Calculated properties

Within r2SCAN, CaTiPt2Sn (I-4m2) is found to have a density of states within about 0.2 eV of the Fermi energy of 0.707 states/eV per atom.
Within r2SCAN, Cs4ZnP2 (R-3m) is found to have a V/N of 43.2 Å^3/atom.